Calculated properties

crystal  symmetry  functional  result
Ti2ZnBr4  C2/m  r²SCAN+rVV10  average distance from the Zn site to its 10 nearest neighbors 3.731 Å
tetragonal Co4Mn3Si  I4/mmm  PET-OMat-S (machine-learned potential)  GH 101.6 GPa; Young's modulus (Voigt–Reuss–Hill average) 262.7 GPa; second-order elastic constant C11 375.3 GPa; second-order elastic constant C12 96.10 GPa; second-order elastic constant C13 167.7 GPa; second-order elastic constant C33 293.6 GPa
orthorhombic Cu2Te  Cmcm  r²SCAN+D3(BJ)  bulk modulus K 31 GPa
cubic Xe  Fm-3m  r²SCAN+D3(BJ)  effective mass of electrons 0.40 mₑ